Computed values

| Formula | Symmetry | System | Theory | Remark | Surface energy σ [J m⁻²] | measured |
|---|---|---|---|---|---|---|
| Ag₂MoO₄ (silver molybdate) | Fddd, #70 | (113) surface | DFT (r2SCAN) | - | 0.39 | - |
| BiMg2TaO6 | R3 | (10-11) surface | DFT (r2SCAN) | - | 1.05 | - |
| TaCr2C2As | P63/mmc | (0001) surface | DFT (r2SCAN) | - | 1.27 | - |
| Ba3AuI5 | P-6m2 | (10-10) surface | r2SCAN+rVV10 | - | 0.29 | - |
| In4TiO4 | I-4 | (110) surface | r2SCAN+rVV10 | perhaps lowered by a distortion | 0.33 | - |
| Li3YSb2 | P-3m1 | (0001) surface, another cut | r2SCAN+rVV10 | - | 0.78 | - |
| half-Heusler TiCoSn (111) | - | - | DFT (r2SCAN) | - | 1.60 | - |
| Na2Tl5Ag3Mg2Hg2S14 | C222 | (011) surface | DFT (r2SCAN) | - | 0.38 | - |
| Sr9Lu3ScGa2O18 | P-3 | (11-20) surface | DFT (r2SCAN) | - | 1.00 | - |
| In₃GeO₆ (110) | Cmc2₁, #36 | - | DFT (r2SCAN) | - | 0.46 | - |
| hcp magnesium (0001) | - | - | r2SCAN+rVV10 | - | 0.69 | Mg (P63/mmc): mean surface energy = 0.79 J/m² |
| lithium aluminum carbide LiAlC | P6₃mc, #186 | (101̄0) surface | DFT (r2SCAN) | may be polar | 1.92 | - |
| titanium zinc oxide Ti₃ZnO | Cmcm, #63 | (130) surface | DFT (r2SCAN) | - | 1.83 | - |
| LiLuO2 | R-3m | (10-14) surface | DFT (r2SCAN) | - | 0.91 | - |
| antiperovskite Ca₃PbO (100) | Pm3̄m, #221 | - | DFT (r2SCAN) | may be polar | 1.03 | - |
| lanthanum yttrium oxide La₅Y₃O₁₂ | P1, #1 | (031) surface | DFT (r2SCAN) | - | 1.05 | - |